crystal  symmetry  theory  remark  result
RbKLiAlAs2  Cmce  HSE06+D3  -  formation energy from the elements -0.78 eV atom⁻¹
Re2B  Fddd  DFT-LDA  -  volume 11.2 Å^3/atom
RbKNa2Bi2Si2O7(CO3)2  P1, #1  HSE  -  calculated min. direct gap 5.37 eV
CdSb2O6(11-21) surface  P321, #150  r²SCAN  may be polar  surface energy per unit area 1.26 J/m2
Ge3SeS2  C2/m, #12  HSE  -  calculated min. direct gap 0.68 eV
Pt3BiSb2(100) surface  Cmcm, #63  GGA-PBEsol  -  surface energy per unit area 0.83 J/m2
W2C (ditungsten carbide)  Pnnm, #58  r²SCAN  -  volume 12.4 Å^3/atom
HfFe6Si4P2  Immm, #71  r²SCAN  -  maximum on-site magnetic moment 1.97 μB; net magnetization 0.00 T; Fermi-level spin polarization magnitude 0.00 %; energy gain of the FM state over the most stable alternative spin configuration -18.7 meV per magnetic atom